With OFR2, we obtain for Ba3CaRu2Se9 (No. 164) an average volume per atom of 26 Å³ per atom.